{"formula": "Al1 Sc3 Si2", "sg": "Immm, No. 71", "case": "[100]–[010] shear strain: +1.12%", "xc": "SevenNet-0 (machine-learned potential)", "energy relative to the unstrained structure [meV/atom]": 0.378, "shear stress component [GPa]": 0.572}
{"formula": "Al1 Cs1 H6 Na1 Rb1", "sg": "F-43m, No. 216", "case": "(001)-plane biaxial strain: -1%", "xc": "HISS", "calculated band gap [eV]": 3.8}
{"formula": "TaHfInC", "sg": "P-3m1", "case": "on the lattice of TaNbInC", "xc": "r2SCAN", "density of electronic states g(E) within roughly 0.2 eV on either side of the Fermi level [states/eV per atom]": 0.270}
{"formula": "Co6 Mo1 Nb1", "sg": "P4/mmm, No. 123", "xc": "SOGGA", "V/N [Å³/atom]": 11}